Computed values

amorphous SiO2 with 4.1 OH per nm², etch step (*O)Si(OH)3 + H2O(g) + NH3(g) → *OH + NH3(g) + Si(OH)4(g) (H2O breaking the last Si-O back bond, with NH3 as the proton's relay; once the site has reacted with 2 H2O), at the Si that starts bonded to O at 1.60, O at 1.61, O at 1.63 and O at 1.64 Å, whose 1.63 Å bond breaks, 1.45 nm² cell
functional: r²SCAN+rVV10
remark: this method missed its lab check on barriers; a higher saddle may lie on the way; one patch of a glass that a learned potential made; one site of one small amorphous model; the reference surface relaxed to a lower form; the surface is metastable, as it has a lower form
activation energy from the adsorbed state: 1.23 eV
ETS (relative to separated reactants): -0.31 eV
reverse activation barrier measured from an intermediate state: 1.00 eV
overall energy barrier (largest increase from any state to a subsequent one, including desorption): 2.43 eV

H-terminated Si0.5Ge0.5(100)-(2×1) with one H per dimer atom, etch step (*Si)SiH3 → *SiH + SiH2(g) (SiH2 leaving; once the site has reacted with 2 H2), at the Si that starts bonded to H at 1.48, H at 1.49, H at 1.49 and Si at 2.35 Å, whose 1.48 Å bond breaks, whose 2.35 Å bond breaks, 1.22 nm² cell
functional: HSE06-D3(BJ)//r²SCAN+rVV10
remark: r2SCAN+rVV10 missed its lab check on barriers; a lower path may exist; may include the relief of strain in an etched pit; no saddle was found; one random arrangement of the alloy
E_act: 2.91 eV

otherwise clean germanium(001)-2×1, strained by −3.0% in-plane, reaction SiH3* → SiH2* + H* (decomposition of an adsorbed fragment; the group's H moves to a surface Ge atom that is three or more bonds from its site, and its Si atom bonds to a surface Ge atom that is two bonds from its site) at the two atoms of one dimer (Ge-SiH3 and Ge-H), 2.41 nm² cell
functional: RPBE//r²SCAN+rVV10
remark: r2SCAN+rVV10 missed its lab check on barriers; a lower path may exist; a state with two lone dangling bonds may have a lower, spin-polarized form
ΔE‡: 1.68 eV
activation energy of the reverse reaction: 1.06 eV

F/NH-terminated β-Si3N4(0001) (6.0 F/nm², 6.0 NH/nm²), etch step (*N)2(*NH)SiF + CF4(g) → (*N)2SiF2 + *NH(CF3) (CF4 breaking the Si-N back bond (to *NH)), 1.50 nm² cell
functional: RPBE//r²SCAN+rVV10
remark: r2SCAN+rVV10 missed its lab check on barriers; a structure isn't fully relaxed
activation energy from the adsorbed state: 4.80 eV
ETS (relative to separated reactants): 4.99 eV
reverse activation barrier measured from an intermediate state: 1.09 eV
overall Ea (max. rise from any state to a later state): 4.99 eV

GaN(0001), with OH on three in four of the top Ga atoms and H2O on the rest, reaction O-H* + AlMe3 → O-AlMe2* + CH4 (first ligand exchange), 1.05 nm² cell
functional: r²SCAN+rVV10
remark: this method missed its lab check on barriers; other bonds change too; the polar slab has an unscreened field
activation energy from the adsorbed state: 0.35 eV

(100)-oriented MgO with a clean surface, ligand transfer O* + MoF6 → O-MoF5* + F*, which hands F to a top Mg atom (originally bonded to 5 O), 1.41 nm² cell
functional: HSE06-D3(BJ)//r²SCAN+rVV10
remark: not checked against measurements; a higher saddle may lie on the way; a lower path may exist; the path was followed in a higher electronic state
activation energy from the adsorbed state: 1.63 eV
ETS relative to the separated reactants: -0.72 eV

otherwise clean AlN(10-10) surface, reaction GaCl2* → GaCl* + Cl* (decomposition of an adsorbed fragment; the group's Cl moves to a surface Al atom that is three or more bonds from its site, and its Ga atom bonds to a surface N atom that is two bonds from its site) at two bonded surface atoms (Al-H and N-GaCl2), 1.23 nm² cell
functional: rev-vdW-DF2//r²SCAN+rVV10
remark: r2SCAN+rVV10 missed its lab check on barriers; the surface rearranged as it relaxed
forward activation energy Ea (from the initial state): 0.14 eV
activation barrier for the reverse reaction: 0.01 eV

LaF3(0001), ligand transfer F* + SiF2Cl2 → Cl* + SiF3Cl, which hands Cl to a top La atom (originally bonded to 9 F), 1.33 nm² cell
functional: HSE06-D3(BJ)//r²SCAN+rVV10
remark: r2SCAN+rVV10 missed its lab check on barriers; a higher saddle may lie on the way; other bonds change too
activation energy from the adsorbed state: 0.40 eV

clean (001) surface of germanium with 2×1 periodicity, reaction Si2H6(g) → Si2H5* + H* (dissociative adsorption; Si2H5 goes to the P atom and H to the Ge atom) at the two atoms of one dimer (bare Ge and bare P), 2.56 nm² cell
functional: RPBE//r²SCAN+rVV10
remark: r2SCAN+rVV10 missed its lab check on barriers
activation energy from the adsorbed state: 0.48 eV
TS energy vs. separated reactants: 0.59 eV
activation energy of the reverse reaction: 1.20 eV
energetic span of the reaction path (largest rise from any state to a later one): 0.59 eV

(110)-oriented InAs with a clean surface, etch step (*As)2(*AsBr)InBr → the surface without it + InBr(g) (InBr leaving; once the site has reacted with 1 Br2), 1.57 nm² cell
functional: r²SCAN+rVV10
remark: not checked against measurements; the products lie above the transition state; the saddle covers only part of the step
kinetic barrier: 2.05 eV
overall barrier including desorption (largest rise from any state to a later one): 2.54 eV

hydroxylated m-HfO2(-111) (2.3 terminal OH nm⁻², 2.3 bridging OH nm⁻²), reaction O-H* + Cu(acac)2 → O-Cu(acac)* + Hacac (first ligand exchange), 1.31 nm² cell
functional: RPBE//r²SCAN+rVV10
remark: r2SCAN+rVV10 missed its lab check on barriers; a higher saddle may lie on the way; a lower path may exist; crowded by its periodic images
activation energy from the adsorbed state: 1.34 eV
TS energy vs. separated reactants: 1.74 eV
barrier for the back reaction of the adsorbed products: 0.34 eV

Si(111) with a monolayer of H (one on each outermost Si atom), etch step (*Si)3Si• + IF5(g) → (*Si)3SiF + IF4(g) (the dangling bond taking F from IF5), 1.15 nm² cell
functional: rev-vdW-DF2//r²SCAN+rVV10
remark: r2SCAN+rVV10 missed its lab check on barriers; semilocal DFT tends to lower or remove radicals' barriers
activation energy from the adsorbed state: 0.15 eV
ETS (relative to separated reactants): -0.39 eV

uncovered Al(111) surface, reaction F* + H* → HF (ligand's removal by adsorbed hydrogen; following HF → F* + H*), 1.10 nm² cell
functional: r²SCAN+rVV10
remark: not checked against measurements
ΔE‡: 1.34 eV
barrier for the back reaction of the adsorbed products: 0.23 eV

otherwise H-terminated 3C-SiC(001)-(2×1) surface, reaction BH2* → BH* + H* (decomposition of an adsorbed fragment; the group's H moves to a surface Si atom that is bonded to its site) at the two atoms of one dimer (Si-BH2 and bare Si), 1.52 nm² cell
functional: rev-vdW-DF2//r²SCAN+rVV10
remark: r2SCAN+rVV10 missed its lab check on barriers; other bonds change too; the surface rearranged as it relaxed
ΔE‡: 0.82 eV
activation energy of the reverse reaction: 0.99 eV

amorphous SiBCN with 8 at.% H (Si28B24N54C8H10 model), reaction B-C + HBr → B-Br + H-C of one molecule with one B-C bond, at the bond with the lowest transition state found
functional: PBE0-D3(BJ) on r²SCAN+rVV10 geometries
remark: barely checked against measurements; the glass is a bond-switching model; this glass's gap and easiest reactions may be those of defects; probably about 0.2 eV too low, to judge by coupled cluster on molecules; the molecule may have easier ways to react
barrier to reaction from the molecule's energetically most favourable state beside the bond: 2.03 eV

hydroxylated beta-Ga2O3 (010) surface with 5.8 terminal and 5.8 bridging OH groups per square nanometre, reaction OH* + MeOH → OMe* + H2O (surface group's replacement), 1.37 nm² cell
functional: r²SCAN+rVV10
remark: not checked against measurements; the barrier may be largely the molecule's release from another site
activation energy from the adsorbed state: 0.71 eV
TS energy vs. separated reactants: -0.33 eV
barrier for the back reaction of the adsorbed products: 0.31 eV
overall energy barrier including desorption (largest rise from any state to a later one): 1.04 eV

hydroxylated α-Al2O3(0001) slab carrying 15.3 bridging OH groups per square nanometre, reaction O-Al(OMe)2* + H2O → O-Al(OH)(OMe)* + MeOH (co-reactant's ligand exchange; following O-H* + Al(OMe)3 → O-Al(OMe)2* + MeOH; the grafted Al is bonded to one O and two OH of the surface), 1.37 nm² cell
functional: RPBE//r²SCAN+rVV10
remark: r2SCAN+rVV10 missed its lab check on barriers
activation energy from the adsorbed state: 0.35 eV
energy of the transition state with respect to the infinitely separated reactants: 0.25 eV
transition-state energy relative to the adsorbed products: 0.08 eV
overall energy barrier including desorption (largest rise from any state to a subsequent one): 0.35 eV

H-covered InN(000-1), reaction AlCH3(g) + H* → AlH(CH3)* (insertion in a surface bond) at a surface N atom, H on three top atoms in four, 1.30 nm² cell
functional: rev-vdW-DF2//r²SCAN+rVV10
remark: not checked against measurements
activation energy from the adsorbed state: 1.74 eV
TS energy vs. separated reactants: -0.83 eV
activation energy of the reverse reaction: 1.72 eV

clean InP(110) surface, reaction As(CH3)3(g) → As(CH3)2* + CH3* (dissociative adsorption; As(CH3)2 goes to the P atom and CH3 to the In atom) at two bonded surface atoms (bare In and bare P), 1.47 nm² cell
functional: RPBE//r²SCAN+rVV10
remark: r2SCAN+rVV10 missed its lab check on barriers; a higher saddle may lie on the way; a lower path may exist
activation energy from the adsorbed state: 2.51 eV
energy of the transition state with respect to the infinitely separated reactants: 2.25 eV
activation barrier for the reverse reaction: 2.26 eV

otherwise clean GaP(110), reaction H* + H* → H2(g) (recombinative desorption) at two bonded surface atoms (Ga-H and P-H), 1.25 nm² cell
functional: r²SCAN+rVV10
remark: this method missed its lab check on barriers; a higher saddle may lie on the way
reaction barrier: 1.69 eV

uncovered Pt(111) surface, reaction CCTBA → CO* + C11H10Co2O5* (dissociative adsorption), 1.07 nm² cell
functional: r²SCAN+rVV10
remark: this method missed its lab check on barriers; its electronic state is in doubt
activation energy from the adsorbed state: 0.24 eV
TS energy vs. separated reactants: -2.72 eV
activation energy of the reverse reaction: 0.57 eV
energetic span of the reaction path (largest rise from any state to a later one): 0.24 eV

clean monoclinic WO3(001) surface, etch step *OH + *OH → *O + H2O(g) (H2O forming from OH and a neighbouring OH; once the site has reacted with 2 HF), 1.08 nm² cell
functional: ωB97M-V//r²SCAN+rVV10
remark: not checked against measurements; the initial surface may have a lower form
kinetic barrier: 1.04 eV
ETS − E_products(ads): 1.23 eV

otherwise hydrogen-covered diamond (111) surface, reaction SiH3* → SiH2* + H* (decomposition of an adsorbed fragment; the group's H moves to a surface C atom that is two bonds from its site) at two neighbouring top atoms (C-SiH3 and bare C), 0.88 nm² cell
functional: rev-vdW-DF2//r²SCAN+rVV10
remark: r2SCAN+rVV10 missed its lab check on barriers
reaction barrier: 0.39 eV
activation barrier for the reverse reaction: 0.86 eV

fluorinated (-111) surface of monoclinic ZrO2 with 18.0 F atoms per nm², ligand transfer F* + SiBr4 → Br* + SiFBr3, which hands Br to a top Zr atom (originally bonded to 5 F and 3 O), 1.33 nm² cell
functional: rev-vdW-DF2//r²SCAN+rVV10
remark: r2SCAN+rVV10 missed its lab check on barriers; no saddle was found; the product has a lower form; the starting site has a lower form; the surface is metastable, as it has a lower form
activation energy from the adsorbed state: 1.09 eV
overall barrier including desorption (largest rise from any state to a later one): 1.09 eV

As-dimer-terminated (2×2)-GaAs(100) with a single H on every dimer, etch step *Ga + *AsH + HCl(g) + H2O(g) → *Ga-Cl + *AsH-H + H2O(g) (HCl splitting its H-Cl bond over Ga and AsH, with H2O as the proton's relay), 1.28 nm² cell
functional: HSE06-D3(BJ)//r²SCAN+rVV10
remark: not checked against measurements
activation energy from the adsorbed state: 0.95 eV
ETS relative to the separated reactants: 0.16 eV
ETS − E_products(ads): 1.07 eV

β-ZrF4(100) plus one ZrF4 formula unit, ligand transfer F* + AlCl3 → Cl* + AlFCl2, which hands Cl to the added Zr atom (originally bonded to 6 F), 1.54 nm² cell
functional: rev-vdW-DF2//r²SCAN+rVV10
remark: r2SCAN+rVV10 missed its lab check on barriers; a lower path may exist
activation energy from the adsorbed state: 0.78 eV
ETS relative to the separated reactants: -0.74 eV
ETS − E_products(ads): 0.17 eV
overall barrier including desorption (largest rise from any state to a later one): 1.55 eV

otherwise H-passivated Ge(001)-2×1 surface, reaction SnH4(g) → SnH3* + H* (dissociative adsorption; SnH3 goes to the Sn atom and H to the Ge atom) at the two atoms of one dimer (bare Ge and bare Sn), 2.56 nm² cell
functional: HSE06-D3(BJ)//r²SCAN+rVV10 with a ωB97M-V cluster correction
remark: r2SCAN+rVV10 missed its lab check on barriers; the saddle covers only part of the step
activation energy from the adsorbed state: 0.27 eV
TS energy vs. separated reactants: -0.33 eV

(110)-oriented W surface carrying 50% of a monolayer of O in threefold hollows with 2×1 ordering, reaction H2O → OH* + H* (dissociative adsorption), 1.13 nm² cell
functional: RPBE//r²SCAN+rVV10
remark: r2SCAN+rVV10 missed its lab check on barriers
activation energy from the adsorbed state: 0.40 eV
TS energy vs. separated reactants: 0.27 eV
activation energy of the reverse reaction: 0.20 eV

hydroxylated hexagonal La2O3(0001) surface with 10.0 OH/nm², reaction O-H* + Zr(NEtMe)4 → O-Zr(NEtMe)3* + HNEtMe (first ligand exchange), 1.20 nm² cell
functional: RPBE//r²SCAN+rVV10
remark: r2SCAN+rVV10 missed its lab check on barriers; crowded by its periodic images
activation energy from the adsorbed state: 0.38 eV
TS energy vs. separated reactants: 1.58 eV
barrier for the back reaction of the adsorbed products: 0.45 eV